Simulation summary

| formula | case | theory | net atomic charge of Li from Bader analysis [e] | Hirshfeld moment on Li [μ_B] | net magnetic moment (spin) [μ_B] | r_min(Li–N) [Å] |
|---|---|---|---|---|---|---|
| single Li atom on freestanding monolayer h-BN with a tetravacancy (one N and its three nearest neighbours missing) | where it lands | r2SCAN+rVV10 | 0.93 | 0.02 | 1 | 2.05 |